DFT results

Ba2ZrPbO6 (P4/mmm)
functional: PBE
energy of formation: -2.5 eV per atom

Dy4Ni3Ge7P (Pmm2)
functional: PBE
volume: 18 Å³ per atom